Calculated properties

| Compound | System | Theory | Remark | Result |
|---|---|---|---|---|
| monoclinic ZrO$_{2}$($\bar{1}$11) hydroxylated to 4.5 bridged OH groups/nm² | surface Zr atom (bonded to 6 O, and to F of the adsorbate; 1.6 Å below the adsorbate-free surface's top heavy atom) beside intact adsorbed XeF2, coverage 0.75 per nm² | r2SCAN ΔSCF on r2SCAN+rVV10 geometries | its lab check passed, but had no case like this; at best metastable, as a reacted form is lower; less sure for a transition metal in a compound | binding energy offset of the zirconium 3d5/2 photoemission peak from the substrate's own peak -0.15 eV; initial-state component of the Zr 3d5/2 binding energy shift with respect to the substrate line -0.27 eV; final-state (screening) contribution to the Zr 3d5/2 binding energy shift from the substrate line 0.12 eV |
| clean ($\bar{1}$11)-oriented monoclinic HfO$_{2}$ surface | Zr atom (bonded to 3 N and 5 C, and to 2 O of the surface) of intact adsorbed ZrCp(NMe2)3, coverage 0.76 per nm² | HSE06 ΔSCF on r2SCAN+rVV10 geometries | not checked against measurements; less sure for a transition metal in a compound | ΔE$_{B}$(Zr 3d5/2) referenced to Zr bonded to 3 N and 5 C in gas-phase CpZr(NMe2)3 0.77 eV |
| clean AlN(10$\bar{1}$0) | Zr atom (in C9H17N2Zr; bonded to 2 N and 5 C, and to 2 N and Al of the surface) of reacted ZrCp(NMe2)3 (split into C9H17N2Zr (on Al and N) and C2H6N (on Al)), coverage 0.59 per nm² | r2SCAN ΔSCF on r2SCAN+rVV10 geometries | not checked against measurements; other products may be lower; less sure, as electrons probably drifted into a level that the hole pulls down; less sure for a transition metal in a compound | ΔE$_{B}$(Zr 3d5/2) referenced to Zr bonded to 3 N and 5 C in gas-phase CpZr(NMe2)3 1.27 eV; final-state (screening) part of the Zr 3d5/2 shift (relative to Zr bonded to 3 N and 5 C in gaseous ZrCp(NMe2)3) -1.35 eV |